First-principles data

Re_6/m-HfO2(-111) (clean surface), unreacted with the surface by HSE06+D3(BJ)//r2SCAN+rVV10 (remark: the same calculation in r2SCAN+rVV10 missed its lab check; the flat form isn't level) -> heaped or upright minus flat-lying energy difference -1.47 eV
gold cluster (n = 2) on a bare InP(110) substrate, unreacted with the surface by r2SCAN+rVV10 (remark: this method missed its lab check) -> heaped or upright minus flat-lying energy difference 1.69 eV
Pd_4 on clean rutile TiO2(110), unreacted with the surface by PBEsol (remark: the same calculation in r2SCAN+rVV10 missed its lab check; depends on the slab's thickness) -> heaped or upright minus flat-lying energy difference 0.08 eV
Re_2 cluster on monolayer MoSe2, unreacted with the surface by rev-vdW-DF2 (remark: the same calculation in r2SCAN+rVV10 missed its lab check; rests on an intact structure that is metastable against reacting with the surface; the flat form isn't level) -> heaped or upright minus flat-lying energy difference -0.52 eV
antimony cluster (n = 2) on a bare GaAs(110) substrate, unreacted with the surface by HSE06+D3(BJ)//r2SCAN+rVV10 (remark: the same calculation in r2SCAN+rVV10 missed its lab check) -> heaped or upright minus flat-lying energy difference 1.25 eV
3-atom Re cluster on β-Si3N4(10-10) with 4.5 NH2 and 4.5 NH per nm², unreacted with the surface by PBEsol (remark: the same calculation in r2SCAN+rVV10 missed its lab check; may include a change of the surface itself; rests on an intact structure that is metastable against reacting with the surface; the program warned about an electronic state; the flat form isn't level) -> heaped or upright minus flat-lying energy difference -0.23 eV
Mn2 on S-deficient monolayer MoS2 (freestanding, one S vacancy per 16 top S sites), unreacted with the surface by PBEsol (remark: the same calculation in r2SCAN+rVV10 missed its lab check; only one of the forms has an atom in the vacancy; the heaped form may be barely stable, or a saddle; its magnetic state differs between methods; the flat form isn't level) -> heaped or upright minus flat-lying energy difference 2.44 eV
Fe_5 cluster on a 1T-PtSe2 monolayer, unreacted with the surface by rev-vdW-DF2 (remark: the same calculation in r2SCAN+rVV10 missed its lab check; rests on an intact structure that is metastable against reacting with the surface; the flat form isn't level) -> heaped or upright minus flat-lying energy difference -0.28 eV
Ti_6 cluster on monolayer MoTe2, unreacted with the surface by PBEsol (remark: the same calculation in r2SCAN+rVV10 missed its lab check; the flat form isn't level) -> heaped or upright minus flat-lying energy difference -1.42 eV
Cu(100)-supported Nb3 cluster, unreacted with the surface by PBEsol (remark: the same calculation in r2SCAN+rVV10 missed its lab check) -> heaped or upright minus flat-lying energy difference 2.00 eV
Ir(111)-supported Fe5 cluster, unreacted with the surface by r2SCAN+rVV10 (remark: this method missed its lab check) -> heaped or upright minus flat-lying energy difference 0.99 eV
iron cluster (n = 5) on a bare RuAl(110) substrate, unreacted with the surface by r2SCAN+rVV10 (remark: this method missed its lab check; the program warned about an electronic state; the slab's magnetism may be an artefact; its magnetic state differs between methods) -> heaped or upright minus flat-lying energy difference 0.98 eV
supported Ir_2 cluster on surface-fluorinated α-Al2O3(0001) carrying 15.3 bridge-bonded F atoms/nm², unreacted with the surface by r2SCAN+rVV10 (remark: this method missed its lab check) -> heaped or upright minus flat-lying energy difference -0.16 eV
Bi_4 cluster on a 1T-SnS2 monolayer, unreacted with the surface by rev-vdW-DF2 (remark: the same calculation in r2SCAN+rVV10 missed its lab check) -> heaped or upright minus flat-lying energy difference -0.92 eV